Formula; System; Theory; Remark; Solution energy (taking up rutile GeO2 and giving off monoclinic ZrO2) [eV per Ge]
slab model of the tetragonal ZrO2 (101) surface (P42/nmc, free-standing, 6 cation layers); indexed on a 3.6 × 3.6 × 5.2 Å cell, with 2 H2O taken up on each face, doped with 1 Ge for Zr per 45 Å² cell, dopants in the middle layers; r2SCAN+rVV10; not checked against measurements; 0.411